Computed values

Within CCSD(T)//ωB97X-D3(BJ), gaseous Ni(CO)(PF3) (name: carbonyl(trifluorophosphine)nickel) (remark: not checked against measurements; a large triples correction) is found to have an ionisation energy (vertical) of 8.40 eV and an adiabatic ionisation energy of 7.77 eV.
Within a mean-field microkinetic model on optB88-vdW//rev-vdW-DF2 (worse than guessing on published processes), thermal-mode ALD W on W(110) (precursor: W(C₆H₆)₂, co-reactant: O₃) (doses: 10 Pa for 2 s then 100 Pa for 10 s, with 5 s purges) (remark: this model missed its lab check; the growth of metal is probably false, as such processes give oxides; the model has no sink for the precursor's carbon, so any that stays limits growth; saturation is unsure, as dense layers rebuild the surface; self-limited growth) is found to have a net growth per cycle (GPC) of W at 400 °C of 2.7 atoms/nm².
the reaction Co(CO)₃(NO)* → Co(CO)₂(NO)* + CO* on the Al/Co termination of CoAl(110) precovered by CH₃ at 4.4 per nm² (supercell area of 0.91 nm²) was studied in harmonic transition-state theory on RPBE//rev-vdW-DF2 (remark: the saddle has no imaginary mode on a rigid slab; the layer rearranges into a higher form than its reference, and a lower one may exist; may be too fast, as any rise to the separated fragments isn't counted; further bonds break past the saddle), where its log10(s_r) at 300 °C, with s_r the reactive sticking coefficient without blocking by the layer equals -3.3.
Solute Rh atoms in Ta (tantalum) in P4₂/mnm, no. 136 was studied in optB86b-vdW on r2SCAN geometries (remark: the same calculation in r2SCAN missed its lab check), where its equilibrium interstitial diffusion activation energy Q, measured from its lowest-energy site equals 4.32 eV.
Within HSE06 on r2SCAN geometries, a Zn atom (bonded to 4 O; 3.94 Å from the defect) at interstitial H (charge +1; as a hydroxyl; nearest metals In at 2.5 Å, Zn at 2.5 Å, Zn at 2.6 Å, Zn at 2.8 Å and Zn at 2.8 Å) in amorphous In-Zn mixed oxide with a molar In-to-Zn ratio of 1:5 (remark: such values missed their lab check; a learned potential made the glass; includes a lasting rearrangement of the glass) is found to have a ⁶⁷Zn C_Q of 34.1 MHz.
Cr on Mg's site in MgZnSe2 in P-4m2 (an ordered alloy) was studied in DD-RSH-CAM (remark: this method missed its lab check on levels), where its full width at half maximum of the emission band at 300 K for electron capture at charge +1 equals 0.39 eV.
the Rh(100) surface carrying 7.0 adsorbed hydrogen atoms per nm², with no termination before adsorption (1.15 nm² supercell) was studied in r2SCAN+rVV10 (remark: its electronic state is in doubt; this method missed its lab check on level shifts), where its φ equals 5.48 eV and its work function change relative to the unmodified surface equals 0.28 eV.
Within rev-vdW-DF2, the band of the bend of OH bonded to Si (mixed with the rock of CH3 bonded to N; the highest in wavenumber of 4 such; one mode per cell) at the reacting site after the step O-H* + Hf(NMe2)4 → O-Hf(NMe2)3* + HNMe2 on (0001) face of 4H-SiC with each surface silicon capped by a single OH group (1.0 nm² surface cell) (remark: an idealized termination; the product may have lower forms) is found to have a ν̃_harm of 1203 cm⁻¹.
a threefold-coordinated Si atom bonded to two Si and one O near the interface in HfO₂ on Si(001) with a nitrided SiO₂ interlayer (0.4 Å into the Si from interface 1, the upper (001) face of Si against SiO2, total charge 0, reaction: Si• + H2 → Si-H + H) was studied in HSE06 hybrid DFT (remark: one path at one site in one model; this method missed its lab check), where its reaction energy from isolated reactants to isolated products equals 0.90 eV.
Within PBEsol ΔSCF on r2SCAN+rVV10 geometries, an F atom (bonded to 3 Mo of the surface; one of 3 alike) of reacted ClF3 (split into Cl (on Mo) and 3 × F (on Mo)) on clean Mo(110) (coverage 0.89 × 10¹⁴ cm⁻²) (remark: not checked against measurements; other products may be lower) is found to have a ΔE_B(F 1s) + Φ(adsorbate-free surface), relative to the average over 3 F bonded to Cl in gaseous ClF₃ of -3.71 eV.
Within PW6B95-D3(BJ)//ωB97X-D3(BJ), the gas-phase ligand-exchange reaction TaI₅ + BCl₃ → TaClI₄ + BCl₂I (remark: not checked against measurements) is found to have a H(TS) − ΣH(isolated starting reactants) at 298 K for step 1 of 2 on the singlet path of -3.2 kJ mol⁻¹.
The reaction Me* → CH2* + H* (ligand's decomposition on a metal; following CH4 → Me* + H) on clean Cu(111) (0.88 nm² supercell) was studied in transition-state theory on RPBE//r2SCAN+rVV10, where its log10 k (k in s⁻¹) at 100 °C equals -4.7, its log10 k (k in s⁻¹) at 200 °C equals -0.9, its log10 k (k in s⁻¹) at 300 °C equals 1.5 and its log10 k (k in s⁻¹) at 400 °C equals 3.2.
Within HSE06 hybrid DFT, the point defect Pt_Al in sapphire (alumina) (charge -1, spin 1, about C3 symmetry, nucleus: O with 3 Al at 1.79 to 1.92 Å and 1 Pt at 2.09 Å, 2.09 Å from the atom with the most spin, mean of 3 alike) is found to have a site-projected net spin of p character (PAW sphere) of 0.075 electrons.
The band of the Hf-O stretch of OH bonded to Hf (mixed with the bend of OH bonded to Hf; the lower in wavenumber of 2 such; one mode per cell) at the reacting site before the step Hf-O-H* + SiMe3(NMe2) → Hf-O-SiMe3* + HNMe2 (earlier: HfCl4 binds at O-H and loses Cl as HCl, then H2O replaces the grafted group's Cl with OH, releasing HCl (three times)) on Q³ α-cristobalite SiO₂(101) surface (4.9 SiOH nm⁻²) (1.6 nm² surface cell) was studied in GGA-PBEsol (remark: not checked against measurements; less sure, as it couples to atoms that were held; rough, from few k-points), where its absolute IR intensity A per cell (E ∥ surface, both directions summed) equals 120 km/mol.
The band of the umbrella of CH3 bonded to C (mixed with the wag of CH2 bonded to C and N; one mode per cell) at the reacting site after the step Ge-H* + Hf(NEtMe)4 → Ge-NEtMe* + HfH(NEtMe)3 on Ge(100)-(2×1):H with one H bonded to each Ge of every dimer (1.3 nm² surface cell) was studied in rev-vdW-DF2 (remark: not checked against measurements; the product may have lower forms), where its absolute IR intensity A per cell (E-field perpendicular to the surface) equals 7.2 km/mol.
gaseous Al(CH3)I2 (partial pressure 10 Pa in 100 Pa of N₂) was studied in unimolecular rate theory on ωB97M-V//PBE0-D3(BJ) (remark: this method missed its lab check on main-group rates), where its log₁₀ k_uni,tot (s⁻¹), upper bound for one-step decomposition at T = 100 °C equals -29.8.
Within ωB97M-V//ωB97X-D3(BJ), the gas-phase ligand exchange In(CH3)3 + GeH4 → InH(CH3)2 + GeH3CH3 is found to have an Eckart-barrier tunneling enhancement factor at the highest saddle point at 100 °C of 1.1, an Eckart-barrier tunneling enhancement factor at the highest saddle point at 200 °C of 1.1, an Eckart-barrier tunneling enhancement factor at the highest saddle point at 300 °C of 1.1 and an Eckart-barrier tunneling enhancement factor at the highest saddle point at 400 °C of 1.
The Ta_Hf–Mg_Hf complex in baddeleyite-type hafnium oxide (charge -1, atom: O with 1 Ta at 1.99 Å, 1 Hf at 2.03 Å and 1 Mg at 2.04 Å, 2.0 Å from the defect) was studied in r2SCAN ΔSCF (remark: such values missed their lab check), where its O 1s core-level shift relative to the same site in the perfect crystal equals -0.29 eV, its O 1s binding energy minus its site-averaged value in the defect-free lattice equals -0.53 eV, its initial-state contribution to the O 1s core-level shift relative to the same site in the perfect crystal equals -0.25 eV and its final-state contribution to the O 1s core-level shift relative to the same site in the perfect crystal equals -0.04 eV.
Within optB88-vdW on rev-vdW-DF2 geometries, an ordered monolayer of the phosphonic acid C2H7O3P (R-PO(OH)2 → RPO3H* + ½ H2, R = ethyl) on clean Pt(111) (remark: not checked against measurements; a small difference, which magnifies errors; at one density or more, includes a rearrangement of the surface) is found to have a reaction energy ΔE_r per molecule inserted into the monolayer (from 4.28 to 5.00 molecules/nm², negative if downhill) of -1.2 eV.
Within r2SCAN meta-GGA, the N_O–Cl_O complex in cuprite (cuprous oxide) (charge 0, Cs symmetry, local vibrational mode: the highest of 2 found about its light atoms) (remark: its lab check passed, but had no case like this; the structure may be metastable in r2SCAN) is found to have a ν_harm of 711 cm⁻¹.
Within r2SCAN meta-GGA, the Beᵢ–Mg_Ga complex in wurtzite gallium nitride in P6₃mc, no. 186 (in the q = +1 charge state) (remark: such values missed their lab check, which had only other elements) is found to have a ΔE_B(Ga 2p) w.r.t. perfect bulk (initial-state approx., 1 atom, 4.7 Å from defect center) of 0.74 eV.
the reaction Al(N(CH3)2)3Cl* → Al(N(CH3)2)2Cl* + N(CH3)2* on Al-terminated Ni2Al3(10-11) was studied in r2SCAN+rVV10//rev-vdW-DF2 (remark: the same calculation in rev-vdW-DF2 missed its lab check), where its activation barrier relative to the adsorbed reactant equals 0.61 eV.
Within r2SCAN+rVV10, a bilayer of α-In2Se3-type In2S3 (fourfold side down) on α-In2Se3-type In2S3 (fourfold side up) midway between AcBbA BcCaB and AcBbA CaAbC stacking (vertical pressure P_z = 1 GPa, site labels in bottom-up order, uppercase anions) (remark: not checked against measurements; a layer's own planes slip at some shifts, so it may keep its form only by symmetry) is found to have an energy (enthalpy) relative to AcBbA BcCaB stacking of 31.06 meV per unit cell and an interlayer separation measured between the facing planes of atoms of 2.994 Å.
Within HSE06 hybrid DFT, interstitial B in YAl3N4 in Cm (an ordered alloy) (remark: a lower state may be missing; the guest may have taken a host atom's site; a charge may not be stable; the host's gap may be too narrow; this method missed its lab check) is found to have an ε(3+/2+) − E_v of 2.53 eV and an E_c − ε(3+/2+) of 1.20 eV.
polar orthorhombic (Pca21) ZrO2 with Ce on 12.5% of the cation sites (clamped to the polar phase's (001) plane at +2% biaxial strain, in its own lowest orientation, one quasi-random Zr28Ce4O64 cell) was studied in HSE06 on r2SCAN+rVV10 geometries (remark: not checked against measurements), where its calculated E_gap (counting any defect levels) equals 3.8 eV.
Within DD-PBE0 on r2SCAN geometries, an interstitial molybdenum impurity in amorphous hydrogenated carbon (a-C:H, 36% H) (averaged over the lowest-energy site in each cell) (remark: not checked against measurements; the glass is a bond-switching model; an electronic state is unsure) is found to have an ε(1+/0) − E_v of 0.92 eV.
An N atom (bonded to 2 C and Si, and to Ga of the surface; one of 2 alike) of intact adsorbed SiMe2(NMe2)2 on pristine β-Ga₂O₃(010) (coverage 0.73 × 10¹⁴ cm⁻²) was studied in HSE06 ΔSCF on r2SCAN+rVV10 geometries (remark: not checked against measurements; the surface is metastable, as it has a lower form; at best metastable, as a reacted form is lower), where its ΔBE(N 1s) relative to N bonded to 2 C and 1 Si in Me2Si(NMe2)2(g) equals 2.45 eV.
Within PBEsol on HSE06 geometries, the point defect Y_Zr in m-zirconia (charge +1, spin 1, about C1 symmetry, nucleus: O with 3 Zr at 2.07 to 2.14 Å, 5.01 Å from the atom with the most spin) (remark: a lower, rearranged state exists) is found to have a ¹⁷O isotropic hyperfine coupling constant of -2.12 MHz, an axial component of the ¹⁷O hyperfine tensor, (A∥ − A_iso)/2 of -4.00 MHz, an electric quadrupole interaction constant eQV_zz/h of O-17 of 1.11 MHz and a N↑ − N↓ in the atom's Voronoi cell of 0.052 electrons.
A Cl atom (in Cl4Ta; bonded to Ta; one of 2 alike) of reacted TaCl5 (split into Cl4Ta (on Al and Ru) and Cl (on Al and Ru)) on bare, unpassivated (110) RuAl (coverage 1.00 × 10¹⁴ cm⁻²) was studied in PBEsol ΔSCF on r2SCAN+rVV10 geometries (remark: not checked against measurements; other products may be lower), where its ΔE_B(Cl 2p3/2) + Φ(adsorbate-free surface), relative to the average over 5 Cl bonded to Ta in gaseous TaCl₅ equals -2.51 eV.
the oxidation of the Si–H bond in the silicon cluster model Si(SiH₃)F₂–H by ClO⁻ in aqueous solution (reactants plus 3 explicit H2O, etchant conc. 1 M, multistep oxidative route) was studied in LC-ωPBE-D3(BJ)/SMD//B3LYP-D4 (remark: this method missed its lab check), where its complexation free energy at 25 °C (reactant complex minus separated reactants) equals 30.3 kJ mol⁻¹, its relative Gibbs energy of the intermediate adduct (25 °C, separated reactants taken as zero) equals -8.9 kJ mol⁻¹, its free energy of the second transition state with respect to the isolated reactants, H–O bond making, Si–H bond breaking and O–Cl bond breaking, 25 °C equals 62.9 kJ mol⁻¹ and its Gibbs free energy of the product complex relative to the separated reactants at 25 °C equals -415.5 kJ mol⁻¹.
an unsupported (110) slab of rutile TiO₂ (space group P42/mnm) containing 6 cation layers (2×1 cell with bare faces: 1 Zn substituted for Ti, 1 V_O, 38 Å² cell, dopant layer = 2nd cation layer from the surface) was studied in r2SCAN on r2SCAN+rVV10 geometries (remark: not checked against measurements), where its solution energy (taking up wurtzite ZnO and giving off rutile TiO2) equals 1.881 eV per Zn and its E_vac offset change vs. undoped film (dopant-side face − far face) equals 0.48 eV.
Within r2SCAN+rVV10, the reaction Cu(PMe3)2* + Cl* → Cu vacancy + CuCl(PMe3)2(g) at a top Cu atom (originally bonded to 3 Cl) on CuCl(110) (1.60 nm² cell) (remark: not checked against measurements; a state may be metastable; the whole slab distorted, so it may not be the real surface) is found to have an energy cost of releasing the etch product from the surface into the gas phase of 2.18 eV.